Simulation summary

When bulk SiGe (F-43m) in which 3.7% of the germanium sites are occupied by antimony (impurity density 8.7×10²⁰ cm⁻³) (ordered alloy, periodic array of neutral dopants, at the undoped r2SCAN lattice, no spin-orbit coupling) is calculated with DFT-r2SCAN (remark: not checked against measurements), the Fermi level above the conduction band edge (undoped host with as many electrons in jellium) is 0.260 eV. When P63mc ZnO containing 1.2×10²¹ cm⁻³ of Zr_Zn substitutional defects (2.78% of Zn sites) (periodic array of neutral dopants, at the undoped r2SCAN lattice, no spin-orbit coupling) is calculated with DFT-r2SCAN (remark: not checked against measurements), the Fermi level above the conduction band edge (undoped host with as many electrons in jellium) is 1.691 eV.